{"compound": "OH-functionalized silicon (111) with a single Si-OH bond at each outermost atom", "system": "etch step (*Si)3Si(OH) + H2O(g) → (*Si)2Si(OH)2 + *SiH (H2O breaking the Si-Si back bond), cell area 1.15 nm²", "method": "HSE06-D3(BJ)//r2SCAN+rVV10 with a CCSD(T) cluster correction", "remark": "r2SCAN+rVV10 missed its lab check on barriers", "intrinsic activation barrier (referenced to the adsorbed reactants) [eV]": 2.12, "ΔE‡ measured from the separated reactants [eV]": 1.38, "ΔE‡_rev [eV]": 1.78}
{"compound": "low-cristobalite SiO₂(101) with 4.9 single silanol groups per square nanometre", "system": "reaction O-Y(MeCp)2* + O3 → O-Y(MeCp)(MeCpO3)* (oxidant's insertion; following O-H* + Y(MeCp)3 → O-Y(MeCp)2* + MeCpH; the grafted Y is bonded to one O and one OH of the surface), 1.63 nm² supercell", "method": "RPBE//r2SCAN+rVV10", "remark": "not checked against measurements; an electron probably moves on adsorption; its electronic state is in doubt; one determinant describes ozone poorly; the surface has already gained unpaired spins", "transition-state energy relative to the adsorbed state [eV]": 0.42}
{"compound": "otherwise unpassivated GaN(10-10) surface", "system": "reaction Cl* + H* → HCl(g) (recombinative desorption) at two top atoms that face each other across a trough (Ga-Cl and N-H), 1.32 nm² supercell", "method": "rev-vdW-DF2//r2SCAN+rVV10", "remark": "r2SCAN+rVV10 missed its lab check on barriers; no saddle was found", "reaction barrier [eV]": 2.62}
{"compound": "β-Si₃N₄(0001) bearing 6.0 NH₂ groups and 6.0 NH groups per nm²", "system": "reaction N-SiH2(NEt2)* + NH2 → N-SiH2(NH2)* + NEt2 (ligand's substitution by a radical; following N-H* + SiH2(NEt2)2 → N-SiH2(NEt2)* + HNEt2; the grafted Si is bonded to one NH of the surface), 1.50 nm² supercell", "method": "r2SCAN+rVV10", "remark": "not checked against measurements", "forward barrier from the beginning of the reaction path [eV]": 0.22, "apparent barrier referenced to separated reactants [eV]": -0.11, "ΔE‡_rev (adsorbed products) [eV]": 0.74, "overall kinetic barrier for reaction and desorption (largest cumulative climb between any state and a later one) [eV]": 0.30}
{"compound": "hydrogen-terminated germanium (111) with one Ge-H bond per top-layer atom", "system": "etch step (*Ge)SiCl3 → *GeCl + SiCl2(g) (SiCl2 leaving), cell area 1.25 nm²", "method": "rev-vdW-DF2//r2SCAN+rVV10", "remark": "r2SCAN+rVV10 missed its lab check on barriers; the products lie above the transition state; the saddle covers only part of the step", "activation barrier [eV]": 1.69, "overall barrier height (greatest energy of any state above any preceding one, desorption steps included) [eV]": 2.01}
{"compound": "a-Si₂N₂O", "system": "reaction Si-O + H2S → Si-SH + H-O of one molecule with one Si-O bond, for the bond with the lowest-energy transition state found", "method": "r2SCAN+rVV10", "remark": "barely checked against measurements; a learned potential made the glass; probably about 0.2 eV too low, to judge by coupled cluster on molecules; the attacked bond doesn't fully break", "energy barrier relative to the most stable pre-reaction complex at the bond [eV]": 0.58}
{"compound": "H-covered Si(001)-2×1", "system": "reaction GaCH3(g) + H* → GaH(CH3)* (insertion in a surface bond) at a surface Ge atom next to Ge, 2.36 nm² cell", "method": "RPBE//r2SCAN+rVV10", "remark": "not checked against measurements", "transition-state energy above the adsorbed reactants [eV]": 0.81, "E(TS) − E(separated reactants) [eV]": 0.78, "ΔE‡_rev [eV]": 1.63}
{"compound": "uncovered amorphous HfO₂ surface", "system": "ligand transfer O* + CF4 → O-CF3* + F*, which hands F to a top Hf atom (originally bonded to 5 O), 1.19 nm² supercell", "method": "ωB97M-V//r2SCAN+rVV10", "remark": "not checked against measurements; a lower path may exist; one patch of a glass that a learned potential made", "ΔE‡ relative to the adsorbed state [eV]": 1.87, "energy of the TS referenced to the separated reactants [eV]": 1.39, "backward reaction barrier [eV]": 3.54, "overall activation barrier (maximum energy increase from any state to a subsequent one) [eV]": 1.87}
{"compound": "hydroxylated anatase TiO₂(001) surface with a terminal OH density of 4.7 nm⁻²", "system": "reaction O-H* + SiH2Cl2 → O-SiH2Cl* + HCl (first ligand exchange), 1.28 nm² supercell", "method": "rev-vdW-DF2//r2SCAN+rVV10", "remark": "r2SCAN+rVV10 missed its lab check on barriers; a more strongly bound state lies off this path; other bonds change too; the saddle covers only part of the step", "transition-state energy relative to the adsorbed state [eV]": 0.46}
{"compound": "a-Si₄O₅N₂", "system": "reaction Si-N + HBr → Si-Br + H-N of one molecule with one Si-N bond, for the bond with the lowest-energy transition state found", "method": "PBE0-D3(BJ) on r2SCAN+rVV10 geometries", "remark": "barely checked against measurements; a learned potential made the glass; probably about 0.2 eV too low, to judge by coupled cluster on molecules; the attacked bond doesn't fully break", "energy barrier relative to the most stable pre-reaction complex at the bond [eV]": 0.19}
{"compound": "amorphous La2Si2O7", "system": "reaction Si-O + H2S → Si-SH + H-O of one molecule with one Si-O bond, at one 1.61 Å bond picked for a low transition state, with the attacked Si bonded to 4 O, and the leaving O to 1 Si and 2 La at angles of 99° and 109° to the bond", "method": "PBE0-D3(BJ) on r2SCAN+rVV10 geometries", "remark": "barely checked against measurements; a learned potential made the glass; other bonds change too; probably about 0.2 eV too low, to judge by coupled cluster on molecules; the search is unsure in glasses with a metal; includes the molecule's move from another atom, where it may react more easily; the attacked bond doesn't fully break", "energy barrier relative to the most stable pre-reaction complex at the bond [eV]": 0.52}
{"compound": "hydroxylated α-Al₂O₃(0001) slab carrying 15.3 bridging OH groups per square nanometre", "system": "reaction O-H* + SiH3Me → O-SiH2Me* + H2 (first ligand exchange), cell area 1.37 nm²", "method": "r2SCAN+rVV10", "remark": "this method missed its lab check on barriers; a higher saddle may lie on the way", "transition-state energy above the adsorbed reactants [eV]": 1.30, "E(TS) − E(separated reactants) [eV]": 0.92, "ΔE‡_rev (adsorbed products → TS) [eV]": 1.82, "overall kinetic barrier (largest E_later − E_earlier over all pairs of states, counting desorption) [eV]": 1.30}